Simulation summary

When CoNiAl12 [No. 2] is calculated with r2SCAN meta-GGA, the mean nearest-neighbour (NN) distance of cobalt for a coordination number of 10 is 2.507 Å.
We ran r2SCAN meta-GGA on Nb4Co3RuAl2 [No. 5] and found that its mean nearest-neighbour (NN) distance of cobalt for a coordination number of 10 is 2.589 Å and its mean nearest-neighbour (NN) distance of ruthenium for a coordination number of 10 is 2.666 Å.